crystal  symmetry  theory  remark  lattice constant c [Å]  β of the conventional cell [°]
NaP3  C2/m  PBEsol  doubtful  5.942  112.3